DFT results

Calculations on an O substitutional on C (O_C) (site 2 of 3) in titanium carbide Ti8C5 in R-3m (1 in every 10 substituted) with r²SCAN yield an a of 6.100 Å, a lattice constant c of 14.86 Å, an average nearest-neighbor distance at the 6-coordinate dopant site of 2.175 Å and an atomic volume change ΔΩ/Ω_0 of -0.626 %. With GGA-PBEsol, we obtain for the barium strontium tin oxide BaSr3Sn4O12 in P-42m an electron effective mass of 0.28 m₀.